- K2AlNbO5 (space group Ima2), no spin: DFT-r2SCAN density 3.73 g/cm³, cohesive energy 5.61 eV/atom